Formula, Symmetry, Case, Functional, V/N [Å3/atom]
Al6Si5, "R-3c, rhombohedral", -2.4% biaxial strain in the (0001) plane, r2SCAN+D3(BJ)-ATM, 18.4
Pb2Hg2STe3, "R3m, rhombohedral", -, MACE-MPA-0 (machine-learned potential), 39.5